Relaxed structures from a DFT study of these cases:
- Mo(C6H6)2 adsorbed on wurtzite CoO(0001) with 5.7 bridging OH per nm² (a model of cobalt's native oxide)
- the reaction Mo(C6H6)2 → Mo(C6H6)* + C6H6 on wurtzite CoO(0001) with 5.7 bridging OH per nm² (a model of cobalt's native oxide)
- the reaction O-H* + Mo(C6H6)2 → O-Mo(C6H6)(C6H6·H)* on wurtzite CoO(0001) with 5.7 bridging OH per nm² (a model of cobalt's native oxide)
- the reaction Mo(C6H6)2 → C12H11Mo* + H* (by C-H scission) on wurtzite CoO(0001) with 5.7 bridging OH per nm² (a model of cobalt's native oxide)

They can include metastable forms and reference structures, such as a clean host or a free molecule. Learned potentials proposed many of the starting structures, and made any amorphous part.

A slab (C12Co48H28MoO56), relaxed in r2SCAN+rVV10 with the first 40 atoms held:
145
Lattice="12.7368 0 0 -6.3684 11.0304 0 0 0 30" pbc="T T F"
H 1.754 0.906 6.001
H 8.122 0.905 6.001
H 0.161 3.662 6
H 6.529 3.664 6.001
H -1.429 6.42 6.001
H 4.937 6.42 6.001
H -3.023 9.176 6.001
H 3.343 9.178 6.001
O 1.616 0.842 6.953
O 7.983 0.842 6.953
O 4.662 0.851 7.036
O 11.029 0.853 7.035
O 0.023 3.598 6.952
O 3.07 3.609 7.035
O 6.391 3.6 6.953
O 9.437 3.61 7.036
O -1.568 6.356 6.953
O 1.477 6.366 7.036
O 4.799 6.357 6.953
O 7.845 6.368 7.035
O -3.161 9.113 6.953
O -0.115 9.124 7.035
O 3.206 9.114 6.953
O 6.253 9.126 7.036
Co -0.131 1.685 7.573
Co 6.238 1.686 7.574
Co -1.722 4.443 7.574
Co 4.645 4.444 7.574
Co -3.314 7.199 7.574
Co 3.053 7.201 7.574
Co -4.906 9.958 7.574
Co 1.46 9.959 7.574
Co 3.228 1.888 7.74
Co 9.595 1.89 7.74
Co 1.635 4.645 7.739
Co 8.002 4.647 7.74
Co 0.044 7.403 7.741
Co 6.411 7.405 7.74
Co -1.55 10.16 7.74
Co 4.818 10.162 7.739
O 6.347 1.774 9.514
O -0.081 1.9 9.512
O 4.756 4.534 9.516
O -1.675 4.66 9.512
O 3.167 7.289 9.515
O -3.264 7.414 9.514
O 1.571 10.051 9.513
O -4.857 10.174 9.512
O 3.246 1.792 9.703
O 9.537 1.922 9.702
O 1.659 4.551 9.7
O 7.954 4.682 9.701
O 0.065 7.306 9.705
O 6.357 7.435 9.703
O -1.528 10.066 9.704
O 4.766 10.195 9.699
Co 7.951 0.866 10.136
Co 1.52 0.99 10.141
Co 6.365 3.624 10.117
Co -0.07 3.75 10.13
Co 4.77 6.38 10.139
Co -1.663 6.505 10.141
Co 3.177 9.14 10.12
Co -3.256 9.262 10.134
Co 4.829 0.872 10.399
Co 11.126 1.013 10.385
Co 3.236 3.626 10.4
Co 9.539 3.769 10.393
Co 1.649 6.383 10.401
Co 7.945 6.528 10.393
Co 0.056 9.143 10.395
Co 6.353 9.285 10.386
O 8.039 0.66 12.04
O 6.478 3.419 12.019
O -0.152 3.854 12.041
O 4.872 6.183 12.046
O 3.269 8.951 12.023
O -3.34 9.364 12.05
O 1.43 1.09 12.056
O -1.747 6.608 12.058
O 4.897 0.783 12.398
O 11.073 1.073 12.382
O 3.313 3.53 12.395
O 9.507 3.83 12.392
O 1.727 6.291 12.399
O 7.905 6.591 12.394
O 0.13 9.048 12.394
O 6.311 9.353 12.383
Co 6.568 1.676 12.847
Co -0.052 2.069 12.835
Co 4.999 4.415 12.818
Co 3.391 7.206 12.826
Co -3.219 7.591 12.848
Co -4.814 10.344 12.845
Co 3.162 1.641 12.904
Co 9.361 1.914 12.865
Co 1.582 4.387 12.91
Co 7.794 4.672 12.857
Co -1.617 4.831 12.851
Co 0 7.148 12.879
Co 6.194 7.439 12.865
Co -1.599 9.912 12.871
Co 1.797 9.945 12.852
Co 4.594 10.19 12.858
O 2.544 0.32 14.245
O 0.881 3.097 14.229
O -0.643 5.866 14.25
O 4.762 7.558 14.244
O -2.236 8.625 14.244
O 7.941 1.987 14.261
O 6.382 4.701 14.258
O 3.177 10.249 14.264
H 7.794 2.767 14.809
H -0.057 5.375 14.839
H 3.899 5.469 14.794
H -1.651 8.124 14.824
H 4.607 8.337 14.792
H -3.237 10.839 14.814
H 3.036 11.016 14.831
H 1.43 2.687 14.906
H 6.246 5.44 14.862
H 4.505 3.108 15.405
C 3.299 4.914 15.51
C 3.655 3.59 15.88
H 1.978 6.598 15.881
C 2.222 5.576 16.156
C 2.924 2.925 16.898
H 5.99 6.79 16.984
H 3.197 1.918 17.19
C 1.499 4.911 17.179
C 1.852 3.588 17.55
H 6.732 4.471 17.571
Mo 3.715 4.897 17.718
H 0.685 5.417 17.686
C 5.529 6.263 17.813
C 5.948 4.951 18.146
H 1.306 3.084 18.338
H 4.149 7.874 18.273
C 4.479 6.877 18.54
C 5.318 4.254 19.208
H 5.63 3.246 19.453
C 3.851 6.181 19.602
C 4.27 4.869 19.936
H 3.038 6.646 20.148
H 3.779 4.331 20.738

A slab (C12Co48H28MoO56), relaxed in r2SCAN+rVV10 with the first 40 atoms held:
145
Lattice="12.7368 0 0 -6.3684 11.0304 0 0 0 30" pbc="T T F"
H 1.754 0.906 6.001
H 8.122 0.905 6.001
H 0.161 3.662 6
H 6.529 3.664 6.001
H -1.429 6.42 6.001
H 4.937 6.42 6.001
H -3.023 9.176 6.001
H 3.343 9.178 6.001
O 1.616 0.842 6.953
O 7.983 0.842 6.953
O 4.662 0.851 7.036
O 11.029 0.853 7.035
O 0.023 3.598 6.952
O 3.07 3.609 7.035
O 6.391 3.6 6.953
O 9.437 3.61 7.036
O -1.568 6.356 6.953
O 1.477 6.366 7.036
O 4.799 6.357 6.953
O 7.845 6.368 7.035
O -3.161 9.113 6.953
O -0.115 9.124 7.035
O 3.206 9.114 6.953
O 6.253 9.126 7.036
Co -0.131 1.685 7.573
Co 6.238 1.686 7.574
Co -1.722 4.443 7.574
Co 4.645 4.444 7.574
Co -3.314 7.199 7.574
Co 3.053 7.201 7.574
Co -4.906 9.958 7.574
Co 1.46 9.959 7.574
Co 3.228 1.888 7.74
Co 9.595 1.89 7.74
Co 1.635 4.645 7.739
Co 8.002 4.647 7.74
Co 0.044 7.403 7.741
Co 6.411 7.405 7.74
Co -1.55 10.16 7.74
Co 4.818 10.162 7.739
O 6.347 1.776 9.507
O -0.082 1.899 9.509
O 4.754 4.574 9.527
O -1.678 4.655 9.51
O 3.195 7.273 9.522
O -3.287 7.406 9.519
O 1.571 10.05 9.509
O -4.867 10.165 9.515
O 3.25 1.793 9.7
O 9.537 1.926 9.699
O 1.649 4.538 9.696
O 7.954 4.696 9.7
O 0.06 7.308 9.699
O 6.353 7.425 9.712
O -1.534 10.063 9.702
O 4.774 10.197 9.696
Co 7.952 0.869 10.127
Co 1.52 0.984 10.123
Co 6.363 3.635 10.092
Co -0.081 3.743 10.134
Co -1.673 6.505 10.118
Co 3.183 9.138 10.094
Co -3.262 9.255 10.133
Co 4.789 6.392 10.245
Co 4.834 0.871 10.392
Co 11.124 1.015 10.382
Co 3.242 3.631 10.381
Co 9.529 3.773 10.393
Co 1.65 6.38 10.361
Co 7.927 6.532 10.442
Co 0.053 9.145 10.387
Co 6.345 9.266 10.406
O 8.054 0.653 12.024
O 1.442 1.114 12.036
O 6.473 3.404 11.981
O -0.166 3.844 12.047
O -1.748 6.592 12.033
O 3.275 8.955 11.996
O -3.341 9.354 12.05
O 4.944 6.24 12.179
O 4.904 0.775 12.388
O 11.08 1.097 12.38
O 3.329 3.549 12.38
O 9.496 3.829 12.39
O 1.692 6.273 12.354
O 7.883 6.583 12.447
O 0.132 9.046 12.383
O 6.298 9.353 12.388
Co 6.579 1.67 12.832
Co -0.036 2.07 12.846
Co 1.581 4.376 12.85
Co 5.024 4.414 12.833
Co 3.348 7.186 12.761
Co -3.219 7.562 12.824
Co 1.802 9.938 12.826
Co 4.606 10.211 12.807
Co -4.817 10.358 12.811
Co 3.183 1.647 12.869
Co 9.36 1.915 12.867
Co 7.775 4.656 12.863
Co -1.634 4.826 12.85
Co -0.022 7.152 12.866
Co -1.601 9.905 12.868
Co 6.22 7.482 13.165
O 2.53 0.36 14.222
O 0.942 3.109 14.232
O -0.654 5.865 14.24
O -2.206 8.587 14.215
O 3.191 10.228 14.244
O 7.943 1.949 14.255
O 6.395 4.497 14.269
O 4.429 7.744 14.352
H 4.095 8.636 14.58
H -4.551 8.509 14.714
H 1.517 2.644 14.85
H 7.761 2.735 14.784
H -0.084 5.372 14.84
H -1.634 8.091 14.812
H -3.282 10.909 14.845
H 3.657 4.336 14.948
H 3.057 10.962 14.853
H 6.222 5.168 14.954
H 2.06 6.246 14.961
C 7.275 8.339 15.289
H 6.604 10.378 15.306
H 7.691 6.23 15.654
C 6.487 9.371 15.697
C 3.578 4.978 15.821
C 2.613 6.014 15.871
C 7.059 7.056 15.968
Mo 4.699 6.882 16.353
C 5.533 9.099 16.749
C 2.531 6.921 16.949
H 5.114 3.913 16.951
C 4.422 4.746 16.951
H 1.802 7.72 16.958
H 4.813 9.868 17.008
C 6.696 7.081 17.361
C 5.894 8.161 17.767
C 4.195 5.514 18.122
H 7.034 6.331 18.067
C 3.354 6.653 18.095
H 5.576 8.274 18.796
H 4.851 5.372 18.975
H 3.287 7.294 18.965

A slab (C12Co48H28MoO56), relaxed in r2SCAN+rVV10 with the first 40 atoms held:
145
Lattice="12.7368 0 0 -6.3684 11.0304 0 0 0 30" pbc="T T F"
H 1.754 0.906 6.001
H 8.122 0.905 6.001
H 0.161 3.662 6
H 6.529 3.664 6.001
H -1.429 6.42 6.001
H 4.937 6.42 6.001
H -3.023 9.176 6.001
H 3.343 9.178 6.001
O 1.616 0.842 6.953
O 7.983 0.842 6.953
O 4.662 0.851 7.036
O 11.029 0.853 7.035
O 0.023 3.598 6.952
O 3.07 3.609 7.035
O 6.391 3.6 6.953
O 9.437 3.61 7.036
O -1.568 6.356 6.953
O 1.477 6.366 7.036
O 4.799 6.357 6.953
O 7.845 6.368 7.035
O -3.161 9.113 6.953
O -0.115 9.124 7.035
O 3.206 9.114 6.953
O 6.253 9.126 7.036
Co -0.131 1.685 7.573
Co 6.238 1.686 7.574
Co -1.722 4.443 7.574
Co 4.645 4.444 7.574
Co -3.314 7.199 7.574
Co 3.053 7.201 7.574
Co -4.906 9.958 7.574
Co 1.46 9.959 7.574
Co 3.228 1.888 7.74
Co 9.595 1.89 7.74
Co 1.635 4.645 7.739
Co 8.002 4.647 7.74
Co 0.044 7.403 7.741
Co 6.411 7.405 7.74
Co -1.55 10.16 7.74
Co 4.818 10.162 7.739
O 6.352 1.78 9.515
O -0.078 1.9 9.512
O 4.763 4.536 9.514
O -1.675 4.659 9.513
O 3.17 7.296 9.511
O -3.269 7.417 9.515
O 1.574 10.054 9.512
O -4.855 10.173 9.514
O 3.25 1.79 9.704
O 9.546 1.921 9.702
O 1.658 4.546 9.7
O 7.95 4.679 9.704
O 0.059 7.308 9.703
O 6.359 7.437 9.703
O -1.531 10.065 9.705
O 4.772 10.196 9.7
Co 7.956 0.87 10.133
Co 1.522 0.989 10.139
Co 6.363 3.624 10.14
Co -0.072 3.747 10.131
Co 4.772 6.383 10.132
Co -1.669 6.505 10.138
Co 3.181 9.146 10.123
Co -3.257 9.262 10.145
Co 4.837 0.872 10.396
Co 11.133 1.012 10.392
Co 3.246 3.628 10.389
Co 9.536 3.767 10.393
Co 1.65 6.387 10.379
Co 7.943 6.526 10.396
Co 0.058 9.147 10.39
Co 6.356 9.284 10.395
O 8.05 0.667 12.034
O 6.449 3.422 12.044
O -0.158 3.851 12.046
O 4.857 6.183 12.035
O 3.272 8.948 12.023
O 1.437 1.093 12.056
O -1.756 6.608 12.056
O -3.34 9.366 12.064
O 4.914 0.779 12.396
O 11.096 1.074 12.39
O 3.32 3.535 12.387
O 9.495 3.829 12.394
O 1.72 6.29 12.373
O 7.898 6.593 12.397
O 0.137 9.052 12.387
O 6.317 9.348 12.393
Co -0.034 2.078 12.849
Co -1.63 4.83 12.843
Co 3.376 7.2 12.831
Co 1.804 9.952 12.849
Co 3.185 1.638 12.87
Co 6.585 1.678 12.86
Co 9.382 1.909 12.868
Co 1.592 4.392 12.854
Co 4.979 4.444 12.858
Co 7.778 4.672 12.863
Co -0.003 7.152 12.858
Co 6.177 7.429 12.871
Co -3.227 7.587 12.856
Co -1.59 9.91 12.87
Co 4.601 10.187 12.863
Co -4.812 10.349 12.859
O 2.539 0.364 14.245
O 0.947 3.123 14.237
O -0.612 5.85 14.231
O 4.728 7.542 14.239
O -2.208 8.607 14.238
O 7.974 1.949 14.265
O 6.36 4.751 14.252
O 3.182 10.248 14.257
H 1.523 2.633 14.833
H -0.006 5.324 14.768
H -1.623 8.101 14.813
H 4.575 8.331 14.775
H 3.044 11.007 14.836
H 7.881 2.683 14.882
H 6.29 5.484 14.875
H -3.253 10.925 14.857
H 9.032 4.871 15.17
H 7.403 8.081 15.174
C 9.07 4.888 16.259
H -1.744 5.876 16.306
C 7.449 8.095 16.262
H -3.337 9.029 16.305
H 7.128 3.943 16.516
H 5.521 7.131 16.523
C -2.546 5.463 16.906
C -4.154 8.649 16.906
C 7.998 4.353 17.018
C 6.383 7.555 17.025
Mo 8.312 6.515 17.654
C -2.498 5.504 18.321
C -4.088 8.665 18.321
C 8.053 4.391 18.433
C 6.454 7.569 18.441
H -1.651 5.959 18.822
H -3.217 9.076 18.818
H 7.23 3.997 19.018
H 5.648 7.146 19.028
C 9.172 4.967 19.084
C 7.586 8.126 19.088
H 9.204 5.013 20.166
H 7.645 8.125 20.169

A slab (C12Co48H28MoO56), relaxed in r2SCAN+rVV10 with the first 40 atoms held:
145
Lattice="12.7368 0 0 -6.3684 11.0304 0 0 0 30" pbc="T T F"
H 1.754 0.906 6.001
H 8.122 0.905 6.001
H 0.161 3.662 6
H 6.529 3.664 6.001
H -1.429 6.42 6.001
H 4.937 6.42 6.001
H -3.023 9.176 6.001
H 3.343 9.178 6.001
O 1.616 0.842 6.953
O 7.983 0.842 6.953
O 4.662 0.851 7.036
O 11.029 0.853 7.035
O 0.023 3.598 6.952
O 3.07 3.609 7.035
O 6.391 3.6 6.953
O 9.437 3.61 7.036
O -1.568 6.356 6.953
O 1.477 6.366 7.036
O 4.799 6.357 6.953
O 7.845 6.368 7.035
O -3.161 9.113 6.953
O -0.115 9.124 7.035
O 3.206 9.114 6.953
O 6.253 9.126 7.036
Co -0.131 1.685 7.573
Co 6.238 1.686 7.574
Co -1.722 4.443 7.574
Co 4.645 4.444 7.574
Co -3.314 7.199 7.574
Co 3.053 7.201 7.574
Co -4.906 9.958 7.574
Co 1.46 9.959 7.574
Co 3.228 1.888 7.74
Co 9.595 1.89 7.74
Co 1.635 4.645 7.739
Co 8.002 4.647 7.74
Co 0.044 7.403 7.741
Co 6.411 7.405 7.74
Co -1.55 10.16 7.74
Co 4.818 10.162 7.739
O 6.346 1.79 9.512
O -0.103 1.884 9.521
O 4.753 4.546 9.519
O -1.671 4.654 9.514
O 3.163 7.305 9.52
O -3.261 7.419 9.512
O 1.563 10.06 9.508
O -4.838 10.195 9.5
O 3.252 1.807 9.704
O 9.565 1.91 9.708
O 1.648 4.548 9.707
O 7.96 4.67 9.702
O 0.063 7.305 9.704
O 6.357 7.428 9.702
O -1.53 10.075 9.702
O 4.754 10.199 9.691
Co 7.958 0.88 10.112
Co 1.519 1.007 10.131
Co 6.36 3.635 10.128
Co -0.077 3.73 10.14
Co 4.76 6.387 10.141
Co -1.663 6.5 10.136
Co 3.172 9.163 10.139
Co -3.254 9.268 10.135
Co 6.357 9.305 10.345
Co 4.833 0.881 10.395
Co 3.237 3.637 10.404
Co 9.546 3.754 10.396
Co 1.649 6.386 10.393
Co 7.953 6.52 10.375
Co 0.053 9.147 10.385
Co 11.128 0.985 10.455
O 8.02 0.693 12.013
O 1.449 1.13 12.046
O 6.442 3.448 12.033
O 3.215 8.993 12.034
O -3.345 9.369 12.049
O -0.166 3.828 12.058
O 4.847 6.213 12.067
O -1.761 6.595 12.053
O 6.342 9.399 12.303
O 4.901 0.788 12.394
O 3.325 3.557 12.408
O 9.501 3.804 12.394
O 1.711 6.28 12.402
O 7.913 6.572 12.38
O 0.099 9.04 12.378
O 11.088 0.991 12.453
Co 6.219 7.483 12.729
Co 6.565 1.697 12.844
Co -1.634 4.818 12.848
Co 3.351 7.243 12.774
Co -3.22 7.593 12.84
Co 1.737 9.984 12.847
Co -4.815 10.374 12.819
Co 3.181 1.654 12.884
Co 9.379 1.873 12.872
Co -0.06 2.044 12.856
Co 1.574 4.377 12.88
Co 4.993 4.459 12.872
Co 7.794 4.658 12.866
Co -0.02 7.145 12.871
Co -1.609 9.916 12.873
Co 4.587 10.076 13.106
O 4.761 8.094 13.995
O 2.528 0.353 14.238
O 0.931 3.093 14.248
O -0.655 5.857 14.243
O -2.254 8.628 14.243
O 7.936 2.001 14.262
O 6.392 4.688 14.28
O 2.991 10.389 14.301
H 9.147 0.169 14.781
H 1.513 2.601 14.838
H 7.783 2.79 14.795
H -0.069 5.365 14.83
H -1.679 8.138 14.84
H -3.268 10.869 14.82
H 7.57 7.279 14.901
H 6.307 5.366 14.968
H 4.868 7.961 14.951
H 3.912 5.728 15.165
H 6.542 9.411 15.693
C 7.454 7.462 15.967
H 3.042 7.875 16.109
C 3.998 5.924 16.232
C 6.878 8.674 16.415
H 8.345 5.568 16.54
H 4.997 4.045 16.65
C 3.504 7.141 16.762
C 7.907 6.494 16.894
C 4.603 4.962 17.075
Mo 5.712 6.942 17.393
C 6.758 8.925 17.802
C 3.613 7.395 18.15
H 6.307 9.846 18.15
C 7.797 6.75 18.282
C 4.698 5.212 18.465
H 3.257 8.333 18.559
C 7.225 7.965 18.734
H 8.136 6.012 18.998
C 4.202 6.427 19.001
H 5.16 4.482 19.119
H 7.127 8.151 19.797
H 4.292 6.624 20.062

A slab (C12Co48H28MoO56), relaxed in r2SCAN+rVV10 with the first 40 atoms held:
145
Lattice="12.7368 0 0 -6.3684 11.0304 0 0 0 30" pbc="T T F"
H 1.754 0.906 6.001
H 8.122 0.905 6.001
H 0.161 3.662 6
H 6.529 3.664 6.001
H -1.429 6.42 6.001
H 4.937 6.42 6.001
H -3.023 9.176 6.001
H 3.343 9.178 6.001
O 1.616 0.842 6.953
O 7.983 0.842 6.953
O 4.662 0.851 7.036
O 11.029 0.853 7.035
O 0.023 3.598 6.952
O 3.07 3.609 7.035
O 6.391 3.6 6.953
O 9.437 3.61 7.036
O -1.568 6.356 6.953
O 1.477 6.366 7.036
O 4.799 6.357 6.953
O 7.845 6.368 7.035
O -3.161 9.113 6.953
O -0.115 9.124 7.035
O 3.206 9.114 6.953
O 6.253 9.126 7.036
Co -0.131 1.685 7.573
Co 6.238 1.686 7.574
Co -1.722 4.443 7.574
Co 4.645 4.444 7.574
Co -3.314 7.199 7.574
Co 3.053 7.201 7.574
Co -4.906 9.958 7.574
Co 1.46 9.959 7.574
Co 3.228 1.888 7.74
Co 9.595 1.89 7.74
Co 1.635 4.645 7.739
Co 8.002 4.647 7.74
Co 0.044 7.403 7.741
Co 6.411 7.405 7.74
Co -1.55 10.16 7.74
Co 4.818 10.162 7.739
O 6.351 1.784 9.513
O -0.083 1.903 9.51
O 4.759 4.54 9.515
O -1.676 4.662 9.513
O 3.166 7.291 9.516
O -3.267 7.416 9.514
O 1.574 10.051 9.514
O -4.859 10.172 9.511
O 3.25 1.796 9.701
O 9.539 1.925 9.7
O 1.655 4.551 9.703
O 7.948 4.682 9.703
O 0.062 7.307 9.706
O 6.357 7.435 9.704
O -1.528 10.067 9.703
O 4.763 10.19 9.701
Co 7.952 0.869 10.13
Co 1.521 0.991 10.124
Co 6.361 3.629 10.138
Co -0.074 3.75 10.133
Co 4.769 6.384 10.143
Co -1.667 6.507 10.142
Co 3.175 9.137 10.135
Co -3.256 9.264 10.134
Co 4.835 0.875 10.39
Co 11.126 1.011 10.379
Co 3.242 3.632 10.394
Co 9.535 3.773 10.391
Co 1.648 6.386 10.397
Co 7.944 6.528 10.396
Co 0.056 9.146 10.394
Co 6.351 9.283 10.39
O 8.042 0.667 12.032
O 1.438 1.09 12.037
O 6.452 3.429 12.042
O -0.165 3.845 12.049
O 4.86 6.186 12.049
O 3.264 8.936 12.041
O -3.344 9.369 12.048
O -1.759 6.605 12.059
O 4.908 0.787 12.387
O 11.077 1.074 12.375
O 3.314 3.541 12.391
O 9.494 3.837 12.39
O 1.719 6.288 12.396
O 7.905 6.596 12.397
O 0.124 9.054 12.393
O 6.31 9.352 12.388
Co -0.045 2.059 12.825
Co 1.794 9.952 12.846
Co -4.814 10.352 12.844
Co 3.178 1.642 12.865
Co 6.576 1.681 12.854
Co 9.367 1.921 12.853
Co 1.575 4.386 12.875
Co 4.979 4.438 12.863
Co 7.779 4.678 12.867
Co -1.628 4.826 12.855
Co -0.011 7.152 12.867
Co 3.382 7.191 12.859
Co 6.188 7.437 12.867
Co -3.22 7.6 12.857
Co -1.601 9.923 12.871
Co 4.592 10.189 12.855
O 2.533 0.361 14.236
O 0.959 3.052 14.217
O -0.641 5.863 14.233
O -2.26 8.662 14.244
O 7.959 1.978 14.258
O 6.365 4.739 14.264
O 4.764 7.533 14.26
O 3.174 10.294 14.253
H 9.387 0.06 14.776
H 1.556 2.533 14.769
H 7.819 2.733 14.84
H 4.616 8.306 14.818
H -3.255 10.9 14.828
H -0.054 5.453 14.879
H 6.241 5.488 14.857
H -1.681 8.227 14.878
H 2.705 5.113 15.174
H 0.757 8.132 15.171
C 2.729 5.136 16.263
H 4.518 6.349 16.333
C 0.779 8.149 16.259
H 2.602 9.309 16.332
H 0.922 3.955 16.495
H -1.02 6.948 16.491
C 3.773 5.83 16.923
C 1.834 8.824 16.922
C 1.718 4.482 17.01
C -0.232 7.489 17.004
Mo 1.785 6.667 17.658
C 3.806 5.866 18.339
C 1.878 8.837 18.338
C 1.75 4.525 18.427
C -0.187 7.51 18.421
H 4.594 6.407 18.849
H 2.692 9.336 18.849
H 0.972 4.038 19.002
H -0.947 6.994 18.994
C 2.796 5.215 19.09
C 0.868 8.183 19.086
H 2.816 5.255 20.172
H 0.911 8.182 20.169

A slab (C12Co48H28MoO56), relaxed in r2SCAN+rVV10 with the first 40 atoms held:
145
Lattice="12.7368 0 0 -6.3684 11.0304 0 0 0 30" pbc="T T F"
H 1.754 0.906 6.001
H 8.122 0.905 6.001
H 0.161 3.662 6
H 6.529 3.664 6.001
H -1.429 6.42 6.001
H 4.937 6.42 6.001
H -3.023 9.176 6.001
H 3.343 9.178 6.001
O 1.616 0.842 6.953
O 7.983 0.842 6.953
O 4.662 0.851 7.036
O 11.029 0.853 7.035
O 0.023 3.598 6.952
O 3.07 3.609 7.035
O 6.391 3.6 6.953
O 9.437 3.61 7.036
O -1.568 6.356 6.953
O 1.477 6.366 7.036
O 4.799 6.357 6.953
O 7.845 6.368 7.035
O -3.161 9.113 6.953
O -0.115 9.124 7.035
O 3.206 9.114 6.953
O 6.253 9.126 7.036
Co -0.131 1.685 7.573
Co 6.238 1.686 7.574
Co -1.722 4.443 7.574
Co 4.645 4.444 7.574
Co -3.314 7.199 7.574
Co 3.053 7.201 7.574
Co -4.906 9.958 7.574
Co 1.46 9.959 7.574
Co 3.228 1.888 7.74
Co 9.595 1.89 7.74
Co 1.635 4.645 7.739
Co 8.002 4.647 7.74
Co 0.044 7.403 7.741
Co 6.411 7.405 7.74
Co -1.55 10.16 7.74
Co 4.818 10.162 7.739
O 6.352 1.778 9.514
O -0.085 1.899 9.512
O 4.761 4.536 9.513
O -1.676 4.66 9.512
O 3.17 7.299 9.513
O -3.266 7.415 9.512
O 1.575 10.054 9.515
O -4.861 10.172 9.514
O 3.244 1.789 9.703
O 9.544 1.92 9.704
O 1.656 4.552 9.7
O 7.954 4.68 9.702
O 0.061 7.31 9.703
O 6.358 7.436 9.701
O -1.527 10.066 9.702
O 4.766 10.198 9.703
Co 7.955 0.87 10.138
Co 1.515 0.989 10.137
Co 6.366 3.626 10.132
Co -0.073 3.748 10.128
Co 4.77 6.383 10.135
Co -1.666 6.505 10.138
Co 3.179 9.145 10.136
Co -3.256 9.262 10.129
Co 4.834 0.872 10.391
Co 11.129 1.013 10.403
Co 3.243 3.629 10.388
Co 9.537 3.767 10.395
Co 1.651 6.391 10.384
Co 7.943 6.527 10.392
Co 0.059 9.147 10.394
Co 6.349 9.282 10.392
O 8.046 0.669 12.042
O 6.466 3.424 12.033
O -0.157 3.848 12.042
O 4.858 6.18 12.037
O 3.269 8.942 12.04
O -3.338 9.36 12.044
O 1.416 1.08 12.055
O -1.751 6.609 12.054
O 4.905 0.779 12.389
O 11.09 1.081 12.405
O 3.318 3.528 12.381
O 9.504 3.829 12.394
O 1.723 6.303 12.381
O 7.905 6.594 12.39
O 0.13 9.054 12.392
O 6.3 9.336 12.39
Co 1.595 4.403 12.845
Co 4.99 4.434 12.845
Co -1.622 4.832 12.846
Co -3.222 7.59 12.848
Co -4.822 10.325 12.835
Co 3.162 1.621 12.859
Co 6.57 1.68 12.854
Co 9.368 1.915 12.879
Co -0.031 2.082 12.864
Co 7.792 4.677 12.864
Co -0.006 7.155 12.869
Co 3.389 7.195 12.852
Co 6.184 7.419 12.879
Co -1.6 9.912 12.873
Co 1.797 9.953 12.853
Co 4.593 10.191 12.87
O 2.546 0.305 14.216
O 0.943 3.159 14.227
O 6.376 4.745 14.243
O -0.635 5.863 14.241
O -2.234 8.621 14.243
O 7.938 1.986 14.269
O 4.757 7.498 14.265
O 3.172 10.26 14.264
H 3.933 2.714 14.83
H 7.785 2.752 14.835
H -0.032 5.352 14.794
H -1.648 8.121 14.823
H 4.617 8.263 14.836
H -3.238 10.852 14.812
H 3.033 11.021 14.84
H 1.507 2.799 14.925
H 6.226 5.464 14.867
H 2.871 4.916 15.372
C 4.067 3.153 15.817
H 0.906 1.043 16.047
C 3.465 4.398 16.123
H 5.307 1.524 16.532
H -0.116 3.23 16.71
C 4.848 2.475 16.78
C 1.091 1.459 17.032
C 0.514 2.696 17.412
C 3.641 4.968 17.406
H 3.177 5.917 17.646
H -3.976 10.859 17.63
Mo 2.785 2.865 17.67
C 1.94 0.767 17.93
C 5.017 3.041 18.067
C 4.414 4.287 18.378
C 0.781 3.24 18.692
H 5.595 2.517 18.819
H 0.352 4.193 18.978
C 2.2 1.305 19.216
H 4.534 4.712 19.368
C 1.619 2.541 19.596
H 2.857 0.782 19.9
H 1.832 2.96 20.573
